Simulation summary

According to rev-vdW-DF2, TiZrSnSe₆ [P312, no. 149] has a c44 of 10.70 GPa and a polycrystalline Poisson's ratio ν (Hill average) of 0.280.